Simulation summary

Q: What does ωB97M-V//ωB97X-D3(BJ) give for the gas-phase dissociation GeH2Me⁺ → GeH2⁺ (as loosely held pieces) + CH3 (remark: not checked against measurements)?
A: The dissociation energy at 0 K is 3.60 eV.

Q: What does ωB97M-V//ωB97X-D3(BJ) give for the gas-phase dissociation Ti(C5Me5)(OMe)⁺ → Ti(OMe) + C5Me5⁺ (remark: not checked against measurements; a ground state's spin is unsure)?
A: The dissociation energy at 0 K is 5.68 eV.

Q: What does ωB97M-V//ωB97X-D3(BJ) give for loss of CO from gas-phase CoBr(CO)2⁺ to form CoBr(CO)⁺ (remark: not checked against measurements)?
A: The dissociation energy at 0 K is 1.09 eV.

Q: What does ωB97M-V//ωB97X-D3(BJ) give for the gas-phase dissociation WCp(CO)2(NO)⁻ → W(CO)2(NO) + Cp⁻ (remark: not checked against measurements)?
A: The dissociation energy at 0 K is 4.80 eV.